Calculated properties

Cd₂SSe (space group Cm, no. 8) (ordering with Cm symmetry, 56% of pairs unlike) was studied in PET-OMAD-S (machine-learned potential), where its total energy with respect to the Cm configuration with 44% unlike-atom pairs equals -1.454 meV per atom.